First-principles data

| Compound | Space group | System | Functional | Remark | Result |
|---|---|---|---|---|---|
| monoclinic HfO2 | P21/c | Tc on Hf's site, charge -1, spin 1, about C1 symmetry, nucleus: Hf with 7 O at 2.04 to 2.24 Å, 3.33 Å from the atom with the most spin | HSE06 | - | ∫(ρ↑ − ρ↓) dV over the atom's Voronoi cell 0.004 electrons; integrated d spin density inside the atomic PAW sphere 0.004 electrons |
| bare monoclinic ZrO2(-111) | - | surface Zr atom (bonded to 5 O, and to I of the adsorbate; 0.8 Å below the adsorbate-free surface's top heavy atom) beside reacted TiI4 (split into I3Ti (on O and Zr) and I (on Zr)), coverage 0.75 per nm² | r2SCAN+rVV10 | other products may be lower | shortest Zr–O bond length 1.92 Å; d_max(Zr–O) 2.32 Å; Zr–I bond length to the adsorbate 3.33 Å |
| short-circuited SrVO₃/PbZr₀.₅Ti₀.₅O₃/SrVO₃ (001) capacitor with a tetragonal P4mm film and SrO-terminated electrodes | - | 17 cation layers thick, (Zr,Ti)O₂-terminated, ordered alloy, cubic perovskite SrVO₃ electrodes strained to the film, abrupt single-domain model | r2SCAN+rVV10 | not checked against measurements | minimum principal strain of the electrode matched to the film (tensile positive) 4.4 %; maximum principal strain of the electrode matched to the film (tensile positive) 4.4 % |
| otherwise H-covered Si(001)-2×1 | - | band of the Si-Cl stretch of Cl bonded to Si (2 modes per cell) at the reacting site after the step SiH2Cl2(g) → SiH2Cl* + Cl* (at the two atoms of one dimer (bare Si and bare Si)), 2.4 nm² cell | r2SCAN+rVV10 | the product may have lower forms | ⟨d⟩ of the stretching bonds 2.072 Å; Cartesian interatomic force constant along the bond 13.9 eV/Å² |